| Compound | Space group | Method | Second-order elastic constant C13 [GPa] | Second-order elastic constant C33 [GPa] | Second-order elastic constant C44 [GPa] |
|---|---|---|---|---|---|
| GaInS3 | No. 155 | GGA-PBEsol | 57.30 | 133.7 | 22.61 |